In$_{2}$Sb$_{4}$Se$_{4}$Te$_{5}$ in Cm, two-dimensional (2D) nanosheet, 1-layer-thick film by SevenNet-0 (machine-learned potential) (remark: doubtful: it includes the strain energy of another functional's geometry) -> formation enthalpy -0.26 eV per atom
Ba2Ag3GaAl4 in C222, La substituting for Ba, 1 in 6 by BEEF-vdW -> N(E) within ~0.4 eV of E$_{F}$ 0.562 states/eV per atom